crystal, space group, theory, L* (CIELAB colour), CIELAB red-green coordinate a*, colour coordinate b*, CIELAB chroma
NiRhO2, #47, r2SCAN+U, 71, 0.00, -1, 2